Calculated properties

formula & system & theory & remark & energy relative to the preferred form with site symmetry m [eV] & average bond length around W [Å] & shortest nearest-neighbour bond length at the tungsten atom [Å] & longest first-neighbour distance around the tungsten atom [Å] & displacement Δr of W relative to the host lattice site [Å] & M$_{tot}$ per dopant [Bohr magnetons] \\
\hline
MgZnO$_2$ (Pmc2₁) with 3.12% W on the Mg site, 6.6×10²⁰ W atoms/cm³ & ordered alloy, periodic array of neutral dopants, at the undoped r2SCAN lattice, a competing form, site symmetry m & r2SCAN meta-GGA & not checked against measurements & 0.04 & 2.034 & 1.923 & 2.345 & 0.40 & 2 \\